{"compound": "orthorhombic Li-Rh compound LiRh3", "space_group": "Imm2", "method": "PBEsol + Boltzmann transport", "remark": "the same calculation in r2SCAN missed its lab check", "phonon-limited resistivity at 295 K (along a) [μΩ cm]": 7.66, "phonon-limited resistivity at 295 K (along b) [μΩ cm]": 18.4, "phonon-limited resistivity at 295 K (along c) [μΩ cm]": 12.2, "phonon-limited resistivity at 295 K (averaged over directions) [μΩ cm]": 11.2}
{"compound": "orthorhombic Ca-Pt-Cd compound Ca2Pt2Cd", "space_group": "Immm", "method": "PBEsol + Boltzmann transport", "remark": "the same calculation in r2SCAN missed its lab check", "phonon-limited resistivity at 295 K (along a) [μΩ cm]": 8.52, "phonon-limited resistivity at 295 K (along b) [μΩ cm]": 10.7, "phonon-limited resistivity at 295 K (along c) [μΩ cm]": 13.4, "phonon-limited resistivity at 295 K (averaged over directions) [μΩ cm]": 10.5}